Simulation summary

β-trisilicon tetranitride, oxygen substitutional on nitrogen complexed with a phosphorus substitutional on silicon, charge -2, on the N site with 3 Si at 1.73 Å, atom: O with 2 Si at 1.63 Å, part of the defect by PBEsol ΔSCF on r2SCAN geometries (remark: such values missed their lab check) => O 1s XPS chemical shift vs. O on the N site (q = +1) -3.25 eV
zinc-blende GeSi [F4̄3m, no. 216], rhenium substitutional on germanium by r2SCAN with HSE06 band edges + a hydrogenic model with r2SCAN's band mass (remark: spin-orbit coupling matters here, and is left out; less sure for a partly filled d or f shell) => acceptor ionization energy (0/-) 0.03 eV, E_CBM - E(0/-) 1.06 eV
c-boron nitride, fluorine interstitial, defects of charge +1, ignoring scattering from mobile carriers by HSE06 (partly with r2SCAN force constants) + T-matrix and Boltzmann transport (remark: the same calculation in r2SCAN missed its lab check on dopants that give free carriers; the defect's scattering is probably a little low; from a small supercell, whose images affect the defect strongly) => lattice heat conductivity for 1 × 10¹⁷ defects per cubic centimetre at 300 K 904 W/mK, lattice thermal conductivity at 300 K for a defect concentration of 1 × 10¹⁸ cm⁻³ 893 W/mK, k_L (300 K, defect conc. 1e19 cm⁻³) 808 W/mK, lattice thermal conductivity at 300 K for a defect concentration of 1 × 10²⁰ cm⁻³ 504 W/mK, k_L (300 K, defect conc. 1e21 cm⁻³) 192 W/mK
gas-phase reaction Mo(CO)5 + cyclo[NHSiH2NHSiH2] → MoH(cyclo[NSiH2NHSiH2])(CO)5, second reactant: a molecular model of a silazane ring of two Si; surface modeled: silicon nitride by ωB97M-V//ωB97X-D3(BJ) (remark: not checked against measurements; a structure keeps a stray imaginary mode) => Δ‡H at 298 K (singlet PES, referenced to separated reactants) 80.1 kJ/mol
gas-phase reaction BiI2 → BiI + I by a collision-limit estimate on r2SCAN-D4//PBE0-D3(BJ) (remark: not checked against measurements; spin-orbit coupling is treated only roughly) => log10 k_∞ (s⁻¹), upper bound, 200 °C -2.7, log10 k_∞ (s⁻¹), upper bound, 300 °C 0.4, log10 k_∞ (s⁻¹), upper bound, 400 °C 2.6
RuAl-on-RuAl(100) thermal ALD (Al-terminated starting surface, RuF₅ pulse then Al(C₂H₅)₃ pulse), doses: 10 Pa for 2 s then 100 Pa for 10 s, with 5 s purges by a mean-field microkinetic model on optB88-vdW//rev-vdW-DF2 (worse than guessing on published processes) (remark: this model missed its lab check; saturation is unsure, as dense layers rebuild the surface; no growth of RuAl, with solid AlF3 favoured; that may be false, as this functional puts deposition too far uphill) => net Al growth per cycle at 100 °C 0.00 atoms/nm², net Ru growth per cycle at 100 °C 0.00 atoms/nm²
a-In–Ga–Zn–O with cation ratio In:Ga:Zn = 4:2:3, Zn atom (bonded to 5 O; 3.62 Å from the defect) at an O vacancy holding two H (charge 0; as two H on metals; the missing O was bonded to 2 In and 2 Ga; nearest metals Ga at 1.7 Å, Ga at 2.2 Å, In at 2.4 Å, In at 2.4 Å and Zn at 3.6 Å) by DFT (r2SCAN) (remark: such values missed their lab check; a learned potential made the glass) => C_Q (e²qQ/h) of ⁶⁷Zn 8.9 MHz, quadrupolar asymmetry parameter η_Q 0.60
hexafluorobutadiene adsorbed on α-cristobalite SiO2(101) with 2.4 OSiMe3 and 2.4 OH per nm², coverage 0.61 per nm², reacted: C5H3F6 (with CH3 from the surface, on Si) by HSE06-D3//r2SCAN+rVV10 (remark: not checked against measurements; one of several forms of this termination; other products may be lower) => energy of reactive adsorption from the gas phase, negative for exothermic adsorption -1.25 eV
peroxide O-O bond arising from self-trapping of holes (net charge +2) in amorphous In-Ga-Zn-O with [In]:[Ga]:[Zn] = 1:1:2, localized within a few Å of an O site at the valence band maximum, originally coordinated by three Zn at 1.88, 1.90 and 1.91 Å by DD-PBE0 (remark: a learned potential made the glass; not checked against measurements, and a related check on crystals missed; one site in one model; includes a lasting rearrangement of the glass) => E_CBM - E(2+/0) 2.27 eV, E(2+/0) - E_VBM 1.19 eV
TiN(111) covered by 2/3 ML O + 1/3 ML OH, both on the N sites that continue the bulk lattice, C atom (in C4H8O; bonded to 2 H and 2 C; one of 2 alike) of reacted butanal (turned into C4H9O2 (with OH from the slab, on Ti)), adsorbed at an areal density of 1.08/nm² by r2SCAN ΔSCF on r2SCAN+rVV10 geometries (remark: its lab check passed, but had no case like this; an idealized termination; other products may be lower; the hole is probably overscreened in this small cell) => C 1s core-level binding energy (CLBE, Fermi-level reference, aligned to one measured peak) 285.03 eV
gaseous HfCl(OH), name: chloro(hydroxo)hafnium by ωB97X-D3(BJ) => ZPVE 0.375 eV
asymmetric 48.9° grain boundary (1 -4 0)/(-10 -2 7) (Σ51) in bcc Mo by DFT (r2SCAN) => excess volume per area, ΔV/A 0.25 Å, minimum Mo–Mo separation 2.43 Å